Simulation summary

With r²SCAN, we obtain for the (31-1) surface of BaGa4O7 (C2/c) an IP of 6.40 eV.
Calculations on the (110) surface of InGaN2 (Pmc21) with r²SCAN yield an IP of 5.38 eV.